First-principles data

According to HSE06 ΔSCF on r2SCAN+rVV10 geometries, a surface Zn atom (bonded to O and 2 F, and to 2 F of the adsorbate; 2.6 Å below the adsorbate-free surface's top heavy atom) beside intact adsorbed MoF6 on wurtzite ZnO(10-10) fluorinated to 11.9 F/nm² (θ = 0.75 nm⁻²) (remark: its lab check passed, but had no case like this; the surface is metastable, as it has a lower form; partly dissociated, with a bond stretched by over 18%; at best metastable, as a reacted form is lower; a bond of the surface opens) has a ΔBE(Zn 2p3/2) vs. the substrate peak of 1.29 eV.